silicon dioxide [P6₂22], biaxially strained by -3% in the (0001) plane, cell otherwise fixed by PET-OMat-S+D3(BJ) (machine-learned potential) -> energy relative to the unstrained cell 21.73 meV/atom, mean in-plane stress, positive in tension -8.670 GPa
Al₃GaO₈Zn₂ [Cm], biaxially strained by +1.5% in the (001) plane, cell otherwise fixed by GGA-PBE -> energy relative to the unstrained cell 5.193 meV/atom, mean in-plane stress, positive in tension 5.554 GPa